Simulation summary

| Compound | Space group | System | Functional | Remark | Result |
|---|---|---|---|---|---|
| gaseous HfCp(OH)⁻ | - | anion of: (cyclopentadienyl)(hydroxo)hafnium | ωB97M-V//ωB97X-D3(BJ) | - | ground-state spin multiplicity (2S + 1) 2 |
| process RuF(NH2)(g) + e⁻ → Ru(NH2)(g) + F⁺(g) + 2e⁻ | - | - | r2SCAN-D4//ωB97X-D3(BJ) | not checked against measurements | thermochemical threshold Eth(0 K) 22.69 eV |
| amorphous In-Ga-Zn oxide (In:Ga:Zn = 1:1:2) | - | O atom (bonded to 2 In and 1 Zn; 3.69 Å from the defect) at an O vacancy holding one H (charge -1; as H on metal; the missing O was bonded to 1 Ga and 2 Zn; nearest metals Zn at 1.6 Å, Zn at 1.9 Å, Ga at 2.0 Å, Zn at 2.9 Å and Ga at 3.3 Å) | HSE06 on r2SCAN geometries | such values missed their lab check; a learned potential made the glass; it may ionize in a larger cell; metals trap two of the electrons, and in HSE06 such forms are almost never as stable as charge +1 | ¹⁷O quadrupole coupling C_Q (eQV_zz/h) 5.06 MHz |
| isolated neutral Si–Sb atom pair | - | lowest electronic state found, relative to the separate atoms | scalar-relativistic r2SCAN | not checked against measurements; the basis may hold a barely bound electron too tightly | potential energy of interaction with the atoms 0.4 Å apart 2494.8 eV |
| Mg-doped wurtzite ZnO with Mg on 50% of cation sites | - | (0001) film at +2% biaxial strain, one quasi-random Zn24Mg24O48 cell, single domain | r2SCAN+rVV10 | this method missed its lab check | effective d33 of a film clamped by its substrate, along the film normal 16.82 pm/V |
| alpha-ThSi2-type LaSi2 | - | - | TASK | not checked against measurements | areal ballistic conductance for transport normal to the (001) plane 0.464 ×10¹⁵ S/m²; areal ballistic conductance for transport normal to the (100) plane 0.507 ×10¹⁵ S/m²; areal ballistic conductance for transport normal to the (110) plane 0.510 ×10¹⁵ S/m²; areal ballistic conductance for transport normal to the (101) plane 0.496 ×10¹⁵ S/m²; areal ballistic conductance for transport normal to the (111) plane 0.509 ×10¹⁵ S/m²; orientation-averaged ballistic conductance per unit area 0.496 ×10¹⁵ S/m² |
| a-HfO2 slab with 6.7 surface OH per nm² | - | reaction [C4H4N]* + HfCl4 → Cl* + [C4H4N]HfCl3 at a full inhibitor layer of pyrrole (bound by pyrrole + OH* → C4H4N* + H2O; 3.3 per nm²), less one molecule per cell,, 1.19 nm² cell, gas at 10 Pa | transition-state theory on optB88-vdW//r2SCAN+rVV10 | not checked against measurements; from a constrained structure, not a true saddle; in the adsorbed product the ligand only bridges to the surface; one patch of a glass that a learned potential made; the products lie above the transition state; with estimated vibrations | log kb (base 10, backward reaction, s⁻¹) at 250 °C 10.8 |
| CNC(CH2)NC* dissociation into CH2CNC* and CN* on N-precovered Ru(0001) (3.9 N/nm²) | - | 1.02 nm² surface supercell | harmonic transition-state theory on rev-vdW-DF2 | this method missed its lab check on clean surfaces' barriers; the layer rearranges into a higher form than its reference, and a lower one may exist; the search may have missed a lower arrangement of the layer | lg(k_fwd/s⁻¹) at 200 °C 2.6; lg(k_fwd/s⁻¹) at 300 °C 4.5; lg(k_fwd/s⁻¹) at 400 °C 5.9; log10 of the backward rate constant in site⁻¹ s⁻¹ at 300 °C and unit coverages 4.9 |
| Cu(111) (clean surface) | - | reaction Hf(NEtMe)4 → C12H31HfN4* + H* (by C-H scission; Hf(NEtMe)4 = tetrakis(ethylmethylamido)hafnium) at a full inhibitor layer of pyridine (bound by pyridine → C5H4N* + ½ H2; 4.7 per nm²), less one molecule per cell,, 1.48 nm² cell, gas at 10 Pa | transition-state theory on r2SCAN+rVV10 | not checked against measurements; assumes that the H is carried off; with estimated vibrations | log10(r_net / s⁻¹) per site at 150 °C, competing reactions neglected -11.7; log10(r_net / s⁻¹) per site at 250 °C, competing reactions neglected -10.3; log10(r_net / s⁻¹) per site at 350 °C, competing reactions neglected -9.3 |
| AlMe3 adsorbed on bare zinc-blende ZnS(110) | - | coverage 0.82 per nm², intact | r2SCAN+rVV10 | this method missed its lab check | binding energy relative to ½ Al2Me6(g) (negative = more stable than the free dimer) -0.66 eV |
| a-Al2SiO5 | - | reaction Si-O + HF → Si-F + H-O of one molecule with one Si-O bond, at one 1.57 Å bond picked for a low transition state, with the attacked Si bonded to 4 O, and the leaving O to 1 Si and 1 Al at an angle of 121° to the bond, before the molecule comes | r2SCAN+rVV10 | a learned potential made the glass | Bader atomic charge Q of the attacked silicon centre 3.24 e; Bader charge of the leaving oxygen -1.62 e |
| gaseous YCl2(SH) | - | name: dichloro(sulfanyl)yttrium | ωB97M-V without VV10//ωB97X-D3(BJ) | not checked against measurements | static electronic polarizability (αxx + αyy + αzz)/3 13.2 Å^3 |
| gaseous PO2Cl⁺ | - | doublet, cation of: chlorodioxophosphorus | ωB97X-D3(BJ) | - | zero-point vibrational energy (ZPVE) 0.242 eV |
| H_i defect in amorphous In-Ga-Zn oxide, cation ratio In:Ga:Zn = 3:2:1 | - | 174-atom sample no. 5 | HISS | a learned potential made the glass; the activation energy is too high, to judge by measurements | long-range Em from the lowest-energy site in the +1 charge state 1.20 eV |
| free-standing monolayer TiS3 | - | - | r2SCAN+rVV10 | - | calculated band gap 0.52 eV |
| α-quartz SiO2 | P3221 | interstitial platinum atom (Pt_i), charge 0, atom: Si with 4 O at 1.64 to 1.80 Å and 1 Pt at 2.31 Å, 2.3 Å from the defect | r2SCAN ΔSCF | such values missed their lab check; the frozen core may make Si's shifts 10 to 20% too large | Si 2p core-level shift relative to the perfect crystal -0.58 eV; initial-state term of ΔEB(Si 2p) (defective minus perfect crystal) -0.03 eV; core-hole screening component of the silicon 2p XPS chemical shift vs. the defect-free crystal -0.55 eV |
| gaseous WO2(NH2) | - | name: amidodioxotungsten | binary-encounter-Bethe (BEB) theory on Hartree-Fock orbitals with an ωB97M-V threshold | not checked against measurements; Hartree-Fock's electronic state may differ from DFT's | total EI cross section (70 eV) 8.78 Å²; total EI cross section (100 eV) 8.92 Å²; total EI cross section (200 eV) 7.57 Å²; total EI cross section (500 eV) 4.70 Å²; total EI cross section (1000 eV) 2.91 Å² |
| gas-phase dissociative ionization e⁻ + ZnCl2(SMe2) → ZnCl2⁺ + Me2S + 2 e⁻ | - | - | PBE0-D3(BJ)//ωB97X-D3(BJ) | not checked against measurements | thermochemical threshold Eth(0 K) 12.25 eV |
| amorphous HfO2 on amorphous In3GaZn2O8 | - | O vacancy with added H (charge +3; 0.3 Å into the amorphous HfO2 from the interface; nearest its centre are H at 0.0 Å, O at 1.0 Å and O at 1.9 Å) in a stack | PBEsol on HSE06 geometries | atoms' shifts narrowly missed their lab check; one small model of the interface; includes a wider rearrangement of the stack; atoms move off their sites; the passivant doesn't stay bonded at the defect | change in initial-state O 1s binding energy caused by the defect at one atom 2.6 Å from its centre 0.36 eV; change in initial-state Hf 4f binding energy caused by the defect at one atom 2.8 Å from its centre 0.54 eV; change in initial-state Zn 2p binding energy caused by the defect at one atom 2.9 Å from its centre 1.61 eV; initial-state O 1s core-electron binding energy shift (ΔCEBE) induced by the defect on one atom lying 3.1 Å from its centre, the lower in value of 2 classes at that radius 0.31 eV; defect-induced O 1s BE shift without final-state effects (one atom 3.1 Å from the defect center, higher signed value of the 2 site types there) 0.38 eV; change in initial-state O 1s binding energy caused by the defect at one atom 3.2 Å from its centre 0.62 eV |
| a-CaMgSi2O6 | - | reaction Si-O + H2O → Si-OH + H-O of one molecule with one Si-O bond, at one 1.91 Å bond picked for a low product, with the attacked Si bonded to 5 O, and the leaving O to 2 Si and 1 Mg at angles of 93° and 138° to the bond, before the molecule comes | r2SCAN+rVV10 | a learned potential made the glass | Bader atomic charge Q of the attacked silicon centre 3.25 e; Bader charge of the leaving oxygen -1.64 e |
| the reaction CH3NCH2CHN(CH3)CH3* → CH3NCH2CHN(CH2)CH3* + H* on Ni/Si-terminated NiSi(111) | - | - | harmonic transition-state theory on r2SCAN+rVV10//rev-vdW-DF2 | the same calculation in rev-vdW-DF2 missed its lab check on barriers | lg(k_fwd/s⁻¹) at 200 °C 2.6; lg(k_fwd/s⁻¹) at 300 °C 4.6; lg(k_fwd/s⁻¹) at 400 °C 6.0; log10 of the backward rate constant in site⁻¹ s⁻¹ at 300 °C and unit coverages 0.7 |
| process BF2(OH2)(g) + e⁻ → BF(OH2)(g) + F⁺(g) + 2e⁻ | - | - | CCSD(T)//ωB97X-D3(BJ) | not checked against measurements; a ligand is only loosely held, with no true bond | thermochemical threshold Eth(0 K) 22.20 eV |
| gas-phase dissociation AlH(NEt2) → AlH + NEt2 | - | - | ωB97M-V//ωB97X-D3(BJ) | not checked against measurements | energy required to break the bond at T = 0 K 2.24 eV |
| gaseous GeH3(OH) | - | name: hydroxygermane | ωB97X-D3(BJ) | - | zero-point vibrational energy (ZPVE) 1.009 eV; lowest harmonic wavenumber ν̃_min 185 cm-1; highest harmonic frequency 3911 cm-1 |
| AlN(10-10) with one NH2 on each surface Al atom and one H on each surface N atom | - | surface N atom (bonded to 3 Al, and to Al of the adsorbate; 1.7 Å below the adsorbate-free surface's top heavy atom) beside the adsorbed product of the step N-AlMeCl* + NH3 → N-AlCl(NH2)* + CH4 (earlier: AlMe2Cl monomer binds at N-H and loses Me as CH4), coverage 1.08 per nm² | r2SCAN on r2SCAN+rVV10 geometries | the product may have lower forms | ground-state Bader charge of N -2.40 e; net Bader charge of the core-ionized nitrogen atom, core-hole charge included -1.77 e |
| a-TiO2 slab with 4.1 surface OH per nm² | - | reaction O-H* + Mo(cht)(CO)3 → O-Mo(CO)3(cht·H)* (Mo(cht)(CO)3 = tricarbonyl(cycloheptatriene)molybdenum), 1.46 nm² cell | HSE06-D3(BJ)//r2SCAN+rVV10 | not checked against measurements; one patch of a glass that a learned potential made | reaction energy from the separated reactants to the adsorbed products -1.01 eV |
| Pt single atom on freestanding 1H-MoS2 (monolayer) with a 21.8° tilt grain boundary of 5-7 dislocation cores and Mo-Mo bonds | - | where it lands, in a periodic sheet of 120 atoms | r2SCAN+rVV10 | the cell has a second, opposite boundary | highest occupied molecular orbital (HOMO) energy with respect to the vacuum on the atom's side of the sheet -5.38 eV; E_LUMO vs. vacuum level on the side with the atom -5.26 eV |
| inward diffusion of N at the Ir(100) surface | - | 1.7 N atoms/nm², from its most stable site on the surface to that up to 2.15 Å deep | rev-vdW-DF2 | the real surface reconstructs, unlike this one; rough, as the saddle is mainly a motion of other atoms | ZPE-corrected barrier minus uncorrected barrier 0.01 eV; attempt frequency at 300 °C 3.2e+12 s⁻¹ |
| a-InGaZnO4 (low density, 5.53 g/cc) | - | In atom (bonded to 5 O; 3.50 Å from the defect) at interstitial H (charge +1; as a hydroxyl; nearest metals Zn at 2.5 Å, Zn at 2.5 Å, In at 2.8 Å, Zn at 3.4 Å and In at 3.5 Å) | HSE06 on r2SCAN geometries | such values missed their lab check, which had only other elements; a learned potential made the glass; the sign means little, as η is near 1 | ¹¹⁵In NMR quadrupolar coupling parameter C_Q -242 MHz |
| Si(100)-(2×1):H with H–Si–Si–H dimers | - | Cl atom (bonded to Ga; one of 3 alike) of intact adsorbed GaCl3, coverage 0.85 per nm² | r2SCAN+rVV10 | at best metastable, as a reacted form is lower | bond distance R(Cl–Ga) 2.14 Å; height above the topmost non-hydrogen atom of the adsorbate-free surface 2.1 Å |
| ligand-exchange intermediate for ScBr3(g) + Zn(C2H5)2(g) → Sc(C2H5)Br2(g) + Zn(C2H5)Br(g) | - | singlet, with both the old and the new bonds, off the path | ωB97X-D3(BJ) | - | Br-Zn MBO (additional reactant–reactant bond) 0.24; Hirshfeld charge of the first reactant fragment -0.18 e |
| aqueous conversion of [ReO3(HO2)(H2O2)(H2O)] (distorted octahedral, singlet, ligand bound by 1 O and 1 OH, protonated at O ×2 and coordinated O) to [ReO2(HO2)(O2)] (trigonal bipyramidal, singlet, ligand bound by 3 O, protonated at O) | - | balanced by liquid water; ligand, in any protonation state: peroxide | r2SCAN-D4/SMD//B3LYP-D4 with no outer waters | not checked against measurements | standard Gibbs energy difference (products − reactants) at 25 °C -19.8 kJ/mol |